Computed values

1. splitting of surface-bound CH2CHCH into surface-bound CH2CCH and H on the Al/Rh-terminated (110) face of RhAl already carrying 5.9 Al(CH3) adsorbates per square nanometer, periodic surface cell of 1.01 square nanometres: RPBE//rev-vdW-DF2 (remark: an adsorbed state may be short-lived; the barrier may be far too high, as the path may not begin at the reactant's lowest pose; the layer rearranges into a higher form than its reference, and a lower one may exist; only an estimate, as no saddle converged) reverse Ea relative to isolated adsorbed products 0.82 eV
2. cubic CoSi2 (Fm-3m, cubic), decohesion at a (111) layer of titanium atoms substituting for cobalt, fluorite lattice, Ti sheet at 2.05 per nm² = 1 per 4 2D primitive cells, neutral cell, interplanar spacing at the cut 1.53 Å, Si termination on both cleaved faces: PBEsol on rescaled r2SCAN geometries (remark: not checked against measurements) E_seg per Ti atom (bulk → relaxed cleavage surface, negative values weaken cohesion) -1.06 eV, relative change in relaxed W_sep vs. the pure crystal -10.2 %, relaxed work of separation W_sep (both surfaces combined) 3.07 J m-2
3. W_Hf defect near the interface between amorphous HfO2 and the amorphous SiO2 beneath it, distance to interface 2 = 0.3 Å, in a-HfO2, O coordination number 7: HISS (remark: one site in one model; not converged with the cell's size; the same calculation in HSE06 missed its lab check) effective correlation energy U (negative for negative-U behavior), charge state +1 0.75 eV, effective correlation energy U (negative for negative-U behavior), charge state 0 1.04 eV
4. sublimation Mg2(hmds)2(C7H12N3)2(s) → Mg2(hmds)2(C7H12N3)2(g) (C7H12N3 has SMILES C1CN=C2[N-]CCCN2C1), molecular crystal, space group Pbca, 4 formula units per primitive cell, an ordered model of a disordered crystal: rev-vdW-DF2 (remark: this method missed its lab check on differences between like compounds; this functional's sublimation energies depend on the pseudopotentials) static-lattice sublimation energy 198.3 kJ mol⁻¹, molar enthalpy of sublimation at T = 298 K, taken as the electronic sublimation energy minus 2RT 193.3 kJ mol⁻¹, ΔE (crystal → unrelaxed gas-phase molecules) 206.6 kJ mol⁻¹, molecular relaxation energy (gas-phase minimum minus isolated molecule at its crystal geometry) -8.4 kJ mol⁻¹
5. zinc blende Al0.67Sc0.33N co-doped with 4.17% Ca and 4.17% Ti on the cation sites, cell and ions relaxed to zero stress, single Al28Sc16Ti2Ca2N48 SQS cell: r2SCAN (remark: not checked against measurements) lattice parameter a 4.581 Å
6. trigonal W2C (P-31m, trigonal), lithium diffusion via vacancies, on the W sublattice, in a pair with one W vacancy: RPBE on r2SCAN geometries (remark: not checked against measurements) impurity–vacancy binding energy (positive if attractive) 0.16 eV
7. TaI5/TaSi2(10-12) (Si termination, CH3 precoverage 6.5 nm⁻²), periodic surface cell of 1.53 square nanometres: r2SCAN+rVV10//rev-vdW-DF2 (remark: the same calculation in rev-vdW-DF2 missed its lab check on clean surfaces; the surface itself rearranges; an adsorbed state may be short-lived) binding energy to the surface (negative if bound) -1.12 eV
8. amorphous InZnO_x (In/Zn = 1/5), O atom (bonded to 3 Zn; to 1 In and 3 Zn without the defect; 1.64 Å from the defect) at interstitial H (charge -1; as a hydroxyl; nearest metals Zn at 2.3 Å, Zn at 2.3 Å, Zn at 2.5 Å, Zn at 2.5 Å and In at 2.6 Å): HSE06 on r2SCAN geometries (remark: such values missed their lab check; a learned potential made the glass; it may ionize in a larger cell; metals trap two of the electrons, and in HSE06 such forms are almost never as stable as charge +1; the sign means little, as η is near 1) ¹⁷O NMR quadrupolar coupling parameter C_Q 3.37 MHz
9. an extra Ni atom in amorphous MgSiO3, charge 0, mean over cells: HSE06 on r2SCAN geometries (remark: not checked against measurements; a learned potential made the glass; an electronic state is unsure) migration barrier over 10 Å from the lowest-energy site 1.48 eV
10. wurtzite Al0.75Sc0.25N with Hf on 6.25% of the cation sites and compensating vacancies on 2.08% of the cation sites, (0001) film at 0% biaxial strain, one quasi-random Al32Sc12Hf3N48 cell, uniform polarization reversal through the layered hexagonal structure: LDA (remark: the same calculation in r2SCAN+rVV10 missed its lab check; real films switch at far lower fields) intrinsic coercive field from the maximum slope of the switching path, forward 16.8 MV/cm, Ec,int from the path's maximum slope, backward direction 16.2 MV/cm
11. Ge(111) surface with each topmost Ge atom bonded to one H atom, etch step (*Ge)3GeCl + HCl(g) → (*Ge)2GeCl2 + *GeH (HCl breaking the Ge-Ge back bond), lateral cell size: 1.25 nm²: rev-vdW-DF2//r2SCAN+rVV10 (remark: r2SCAN+rVV10 missed its lab check on barriers) ΔE‡ relative to the adsorbed reactants 1.91 eV, barrier height relative to the separated reactants 1.67 eV, backward activation energy Ea,b 1.19 eV
12. 180-degree domain wall lying in (010) in ferroelectric Pca21 Zr0.964Si0.036O2, tetragonal component switched, polar layers matched across the boundary, locally orthorhombic Pbca, one sample of random alloy disorder on 168 sites: r2SCAN on r2SCAN+rVV10 geometries (remark: not checked against measurements; a lower form on the path isn't counted) domain wall formation energy (DWE) 21 mJ/m²